Simulation summary

1. amorphous InGaZnO4, O atom (neighbours Ga at 1.89 Å (which has 3 O), Zn at 1.99 Å (4 O), Zn at 2.04 Å (4 O), In at 2.25 Å (5 O); 2.82 Å from the defect) at an O vacancy holding one H (charge 0; as H on metal; the missing O was bonded to 1 In, 1 Ga and 2 Zn; nearest metals Ga at 2.0 Å, Zn at 2.2 Å, In at 2.3 Å, Zn at 2.4 Å and In at 3.5 Å): DFT (r2SCAN) (remark: a learned potential made the glass; it may ionize in a larger cell; this form is never the stable one in HSE06) s contribution to the local spin moment in the PAW sphere 0.015 electrons, p-electron spin moment of the atom within its PAW sphere 0.054 electrons